Computed values

HfTiMoCo in F$\bar{4}$3m / PBEsol / E$_f$: -0.21 eV/atom
V$_3$Fe$_2$ in P4/mmm / PBEsol / E$_f$: -0.16 eV/atom
SrH$_2$F$_4$ in Fddd / r2SCAN / E$_f$: -2.82 eV/atom
Hf$_3$Cu$_4$Si$_4$ in Immm / r2SCAN / E$_f$: -0.53 eV/atom
Y$_2$Fe$_3$RuAs$_2$P$_2$ in C2 / MACE-MPA-0 (machine-learned potential) / E$_f$: -0.83 eV/atom
Cs2PdH2 in Pnnm / PET-OMat-S+D3(BJ) (machine-learned potential) / E$_f$: -0.24 eV/atom
β′-Mg$_9$Si$_5$ / AM05 (remark: doubtful: it includes the strain energy of another functional's geometry) / E$_f$: -0.11 eV/atom
MgRhCuSn in F$\bar{4}$3m / SevenNet-l3i5 (machine-learned potential) / E$_f$: -0.35 eV/atom
YScCS in R3m / PBEsol / E$_f$: -1.37 eV/atom
LaYO$_3$ in R$\bar{3}$ / MACE-MPA-0 (machine-learned potential) / E$_f$: -3.60 eV/atom
Mn3Fe3Co in R3m / PET-OMat-S (machine-learned potential) (remark: not the ground state) / E$_f$: 0.06 eV/atom
KLiCu$_2$Cl$_4$ in I222 / MACE-MPA-0+D3(BJ) (machine-learned potential) / E$_f$: -1.29 eV/atom
Ba$_2$ThAg$_2$Se$_5$ in C2/m / r2SCAN+SOC (remark: doubtful: it includes the strain energy of another functional's geometry) / E$_f$: -1.65 eV/atom
TiMnPd$_6$Zn$_8$ in I4/mmm / PBEsol (remark: doubtful) / E$_f$: -0.42 eV/atom
rhombohedral SiSbS3 in R-3 / rev-vdW-DF2 / E$_f$: -0.50 eV/atom
Ga$_2$Se$_3$ in I4$_1$md / r2SCAN / E$_f$: -0.69 eV/atom; vs measured: Ga2Se3 (phase not stated): formation enthalpy -406 kJ/mol
Ag$_4$AlGaB$_2$S$_8$ in C2 / PBEsol (remark: doubtful: it relaxed to a cell whose proportions differ from the given one's by over 8%) / E$_f$: -0.47 eV/atom
Pd3NiSi4 in Pm / PBEsol / E$_f$: -0.60 eV/atom
fluorite-type PtSn$_2$ / vdW-DF3-opt1 (remark: doubtful: it includes the strain energy of another functional's geometry) / E$_f$: -0.44 eV/atom
Pb2CdSeTe2 in P3m1 / MS1 (remark: doubtful: it includes the strain energy of another functional's geometry) / E$_f$: -0.37 eV/atom
Mn$_3$Ir in Pm$\bar{3}$m / PBEsol / E$_f$: -0.09 eV/atom
Li$_4$Ba$_2$AsP$_3$ in Amm2 / HSE06 / E$_f$: -0.96 eV/atom
Sc$_3$HfSn$_2$C$_2$ in P3m1 / r2SCAN / E$_f$: -0.86 eV/atom
CdLaPd in P-62m / PET-OMAD-S (machine-learned potential) / E$_f$: -0.68 eV/atom